{"formula": "Li2CaMgBr6", "sg": "No. 146", "xc": "DFT-HSE06", "theoretical Eg (direct) [eV]": 5.622, "harmonic mean of the directional hole effective masses [m₀]": 0.959}
{"formula": "La2Zr2SiO9", "sg": "C2/m", "xc": "evGW@r²SCAN", "theoretical energy band gap [eV]": 6.8}
{"formula": "BaPdGa6", "sg": "P4/mmm", "case": "+2% biaxial strain in the (001) plane", "xc": "DFT-r2SCAN", "strain perpendicular to the (001) plane [%]": -1.426}
{"formula": "Sr3LaTa2Fe2O12", "sg": "No. 1", "case": "spins alternating (001) planes", "xc": "DFT-PBEsol", "mean density of states in a window of roughly ±0.4 eV centred on EF [states/eV per atom]": 0.364, "largest local magnetic moment (spin contribution) [μB]": 3.683, "energy relative to the ferromagnetically initialized state [meV per Fe atom]": 45.39}
{"formula": "Ba2Zn2PSbO", "sg": "Cm", "case": "on the lattice of Ba2Zn2PAsO", "xc": "DFT-r2SCAN", "harmonic mean of the directional hole effective masses [m₀]": 0.264}
{"formula": "Na2ZnSiTe4", "sg": "No. 82", "case": "at 2 GPa", "xc": "DD-RSH-CAM", "theoretical Eg (direct) [eV]": 2.481}
{"formula": "In5N3As2", "sg": "No. 139", "case": "at 6 GPa", "xc": "DFT-r2SCAN", "theoretical energy band gap [eV]": 0.0}
{"formula": "YbPt", "sg": "Pm-3m", "case": "+1.2% biaxial strain in the (111) plane", "xc": "DFT-r2SCAN", "remark": "doubtful", "average electron speed at the Fermi level [10⁵ m/s]": 0.359}